Calculated properties

aqueous cleavage of the B-O bond of B(OH)2-OSi(OH)3 (a cluster model of borosilicate glass) by two HF, 1 M pre-complexed etchant, +3 explicit H2O, associative route by PBE0-D3(BJ)/SMD//B3LYP-D4 (remark: this method missed its lab check; the change with temperature is unreliable) -> log10(k_Eyring/s⁻¹) per bond at 80 °C with 1 mol/L pre-associated etchant 4.2
H3O⁺-assisted cleavage of the Nb–N bond in NbO(OH)2-NHNbO(OH)2 (a model cluster for the oxidized niobium nitride surface) by HF in water, 1 M pre-complexed etchant, +3 explicit H2O, new metal-ligand bond forms first by r2SCAN-D4/SMD//B3LYP-D4 (remark: this method missed its lab check; the change with temperature is unreliable; the metal has fewer neighbors than in many solids, so may react far more easily than its film; the metal may hold too few waters; ωB97M-V's barriers on metals are below measured ones; forms with a further bridge, which can be much lower, were left out) -> log10(k_Eyring/s⁻¹) per bond at 80 °C with 1 mol/L pre-associated etchant 6.9
aqueous cleavage of the Si-H bond of SiH-H on an edge of a ten-atom cage cut from silicon and capped with H, as on a (100) face (a cluster model of silicon) by F⁻, 3 additional explicit H₂O, etchant at 1 mol L⁻¹, associative reaction path by LC-ωPBE-D3(BJ)/SMD//B3LYP-D4 (remark: this method missed its lab check; the change with temperature is unreliable) -> log₁₀(k_TST/s⁻¹) per bond (80 °C, [etchant] = 1 M) -6.8
H3PO4-assisted hydrolysis of the Ge–Si bond in the SiGe cluster model GeH2(SiH3)-SiH3 in aqueous solution, 1 M etchant, +3 explicit H2O, direct reaction, no adduct formed by LC-ωPBE-D3(BJ)/SMD//B3LYP-D4 (remark: this method missed its lab check; the change with temperature is unreliable; ωB97M-V's barriers for Ge and SiGe are far above those from measured etch rates) -> log₁₀(k_TST/s⁻¹) per bond (80 °C, [etchant] = 1 M) -19.8, log₁₀(k_TST/s⁻¹) per bond (160 °C, [etchant] = 1 M) -15.5
aqueous Ge(GeH3)2(OH)-SiH3 + HF reaction (Ge–Si cleavage, SiGe cluster model), 1 M etchant, +3 explicit H2O, direct reaction, no adduct formed by ωB97M-V/C-PCM//B3LYP-D4 (remark: this method missed its lab check; the change with temperature is unreliable; ωB97M-V's barriers for Ge and SiGe are far above those from measured etch rates) -> log₁₀(k_TST/s⁻¹) per bond (80 °C, [etchant] = 1 M) -13.1
the aqueous oxidation of the Si-Sn bond of SiH2(OH)-SnH3 (a cluster model of SiGeSn) by HO2⁻, 3 further explicit waters, etchant at 1 mol/L, multistep oxidation by r2SCAN-D4/SMD//B3LYP-D4 (remark: this method missed its lab check; the change with temperature is unreliable) -> log₁₀(k_TST/s⁻¹) per bond (80 °C, [etchant] = 1 M) 7.4
acid hydrolysis of the Si-N bond in the silicon oxynitride cluster model Si(OSiH3)2(OH)-NHSiH3 by aqueous H3O⁺, 3 additional explicit H₂O, etchant at 1 mol L⁻¹, associative reaction path by LC-ωPBE-D3(BJ)/SMD//B3LYP-D4 (remark: this method missed its lab check; the change with temperature is unreliable; ωB97M-V's Si-N barriers are far below those from measured etch rates) -> log₁₀(k_TST/s⁻¹) per bond (80 °C, [etchant] = 1 M) 3.4, log₁₀(k_TST/s⁻¹) per bond (160 °C, [etchant] = 1 M) 3.3
Si–O bond-breaking reaction of the SiO2 model cluster Si(OH)2F-OSiH3 with HO2⁻ (O–O bond retained) in water, 3 additional explicit H₂O, etchant at 1 mol L⁻¹, associative reaction path by ωB97M-V/C-PCM//B3LYP-D4 (remark: this method missed its lab check; the change with temperature is unreliable) -> log₁₀(k_TST/s⁻¹) per bond (80 °C, [etchant] = 1 M) 3.2
Al–O cleavage reaction Al(OH)2(H2O)–OSi(OH)3 + H2O2 in water (aluminum silicate cluster model, O–O bond unbroken), with 3 extra explicit water molecules and 1 M etchant, route where the new group first attaches to the metal by r2SCAN-D4/SMD//B3LYP-D4 (remark: this method missed its lab check; the change with temperature is unreliable; the metal has fewer neighbors than in many solids, so may react far more easily than its film; the metal may hold too few waters; ωB97M-V's barriers on metals are below measured ones; forms with a further bridge, which can be much lower, were left out) -> log₁₀(k_TST/s⁻¹) per bond (80 °C, [etchant] = 1 M) 4.0
aqueous Ge-Si scission with OH⁻ as the etching species (Ge(OH)3-SiH3 cluster for SiGe), 3 additional explicit H₂O, etchant at 1 mol L⁻¹, associative reaction path by LC-ωPBE-D3(BJ)/SMD//B3LYP-D4 (remark: this method missed its lab check; the change with temperature is unreliable; ωB97M-V's barriers for Ge and SiGe are far above those from measured etch rates) -> log₁₀(k_TST/s⁻¹) per bond (80 °C, [etchant] = 1 M) -2.7
P–O bond cleavage in PO(OH)2-OSi(OH)3 (a cluster model of phosphosilicate glass) by OH⁻ in aqueous solution, 1 M etchant, +3 explicit H2O, direct reaction, no adduct formed by ωB97M-V/C-PCM//B3LYP-D4 (remark: this method missed its lab check; the change with temperature is unreliable) -> log₁₀(k_TST/s⁻¹) per bond (80 °C, [etchant] = 1 M) -6.0
the aqueous cleavage of the Ge-F bond of [GeF4-F]⁻ by OH⁻, 3 further explicit waters, etchant at 1 mol/L, associative path by PBE0-D3(BJ)/SMD//B3LYP-D4 (remark: this method missed its lab check; the change with temperature is unreliable; continuum solvation is poor at so high a charge) -> log₁₀(k_TST/s⁻¹) per bond (80 °C, [etchant] = 1 M) 4.2
Si–Ge bond cleavage in SiH2(GeH3)-GeH3 (SiGe cluster model) by HF2⁻ and NH4⁺ in aqueous solution, 1 M pre-complexed etchant, +3 explicit H2O, associative route by LC-ωPBE-D3(BJ)/SMD//B3LYP-D4 (remark: this method missed its lab check; the change with temperature is unreliable; rough, as its top isn't a saddle; ωB97M-V's barriers for Ge and SiGe are far above those from measured etch rates) -> log10(k_Eyring/s⁻¹) per bond at 80 °C with 1 mol/L pre-associated etchant -4.3
aqueous Si-O scission with NH2O⁻ as the etching species (Si(OH)3-OSiH3 cluster for SiO2), 3 additional explicit H₂O, etchant at 1 mol L⁻¹, associative reaction path by PBE0-D3(BJ)/SMD//B3LYP-D4 (remark: this method missed its lab check; the change with temperature is unreliable) -> log₁₀(k_TST/s⁻¹) per bond (80 °C, [etchant] = 1 M) 2.9
reaction of the silicon oxynitride model cluster SiF3-OSi(NH2)3 with HF in water to break the Si–O bond, 3 additional explicit H₂O, etchant at 1 mol L⁻¹, associative reaction path by LC-ωPBE-D3(BJ)/SMD//B3LYP-D4 (remark: this method missed its lab check; the change with temperature is unreliable) -> log₁₀(k_TST/s⁻¹) per bond (80 °C, [etchant] = 1 M) 7.1
rupture of the Si–O linkage in an anionic cluster model of borosilicate glass, Si(OH)3-OB(OH)3⁻, by HF with water as solvent, 3 additional explicit H₂O, etchant at 1 mol L⁻¹, associative reaction path by r2SCAN-D4/SMD//B3LYP-D4 (remark: this method missed its lab check; the change with temperature is unreliable) -> log₁₀(k_TST/s⁻¹) per bond (80 °C, [etchant] = 1 M) 4.2
the aqueous cleavage of the Ga-O bond of Ga(OH)2(H2O)-OSi(OH)3 (a cluster model of a silicate of Ga) by HCl, 3 further explicit waters, etchant at 1 mol/L, its parts already together, a path on which the metal first binds the new group by LC-ωPBE-D3(BJ)/SMD//B3LYP-D4 (remark: this method missed its lab check; the change with temperature is unreliable; the metal has fewer neighbors than in many solids, so may react far more easily than its film; the metal may hold too few waters; ωB97M-V's barriers on metals are below measured ones; forms with a further bridge, which can be much lower, were left out) -> log10(k_Eyring/s⁻¹) per bond at 80 °C with 1 mol/L pre-associated etchant 8.3
aqueous Ge-Si scission with H2F3⁻ as the etching species (Ge(SiH3)(OH)2-SiH3 cluster for SiGe), 1 M etchant, +3 explicit H2O, direct reaction, no adduct formed by PBE0-D3(BJ)/SMD//B3LYP-D4 (remark: this method missed its lab check; the change with temperature is unreliable; ωB97M-V's barriers for Ge and SiGe are far above those from measured etch rates) -> log₁₀(k_TST/s⁻¹) per bond (80 °C, [etchant] = 1 M) -9.1
aqueous-phase reaction of H2O with GeF3-GeH3 (Ge cluster model) that breaks the Ge-Ge bond, 3 additional explicit water molecules, pure water, associative mechanism by ωB97M-V/C-PCM//B3LYP-D4 (remark: this method missed its lab check; the change with temperature is unreliable; ωB97M-V's barriers for Ge and SiGe are far above those from measured etch rates) -> log10 of the Eyring rate constant per bond (s⁻¹) in pure water at 80 °C -17.6, log10 of the Eyring rate constant per bond (s⁻¹) in pure water at 160 °C -13.7
Si-O bond cleavage in Si(OH)3-OH by HF2⁻ in aqueous solution, 1 further explicit water, etchant at 1 mol/L, associative path by ωB97M-V/C-PCM//B3LYP-D4 (remark: this method missed its lab check; the change with temperature is unreliable; with so few waters the separated reactants lie too high, so the etchant seems too reactive) -> log₁₀(k_TST/s⁻¹) per bond (80 °C, [etchant] = 1 M) 6.0
Si-Si bond cleavage by aqueous HF in the SiH(GeH3)2-SiH3 cluster model of SiGe, 1 M etchant, +3 explicit H2O, direct reaction, no adduct formed by PBE0-D3(BJ)/SMD//B3LYP-D4 (remark: this method missed its lab check; the change with temperature is unreliable) -> log₁₀(k_TST/s⁻¹) per bond (80 °C, [etchant] = 1 M) -7.1
aqueous-phase reaction of H2O with Ge(GeH3)2F-GeH3 (Ge cluster model) that breaks the Ge-Ge bond, neat H₂O, direct path not via an adduct, 3 added explicit H₂O by r2SCAN-D4/SMD//B3LYP-D4 (remark: this method missed its lab check; the change with temperature is unreliable; a lower path may exist; ωB97M-V's barriers for Ge and SiGe are far above those from measured etch rates) -> log10 of the Eyring rate constant per bond (s⁻¹) in pure water at 80 °C -10.0, log10 of the Eyring rate constant per bond (s⁻¹) in pure water at 160 °C -7.2
aqueous Al(OH)2(H2O)-SbH2 + H3PO4 reaction (Al–Sb cleavage, AlSb cluster model), with 3 extra explicit water molecules and 1 M etchant, route where the new group first attaches to the metal by PBE0-D3(BJ)/SMD//B3LYP-D4 (remark: this method missed its lab check; the change with temperature is unreliable; the metal has fewer neighbors than in many solids, so may react far more easily than its film; the metal may hold too few waters; ωB97M-V's barriers on metals are below measured ones) -> log₁₀(k_TST/s⁻¹) per bond (80 °C, [etchant] = 1 M) 6.8, log₁₀(k_TST/s⁻¹) per bond (160 °C, [etchant] = 1 M) 7.8
aqueous cleavage of the Al-O bond of [Al(OH)3-OSi(OH)3]⁻ (a cluster model of a silicate of Al) by H2O2 (keeping its O-O bond), with 3 extra explicit water molecules and 1 M etchant, route where the new group first attaches to the metal by ωB97M-V/C-PCM//B3LYP-D4 (remark: this method missed its lab check; the change with temperature is unreliable; the metal has fewer neighbors than in many solids, so may react far more easily than its film; the metal may hold too few waters; ωB97M-V's barriers on metals are below measured ones; forms with a further bridge, which can be much lower, were left out) -> log₁₀(k_TST/s⁻¹) per bond (80 °C, [etchant] = 1 M) -0.3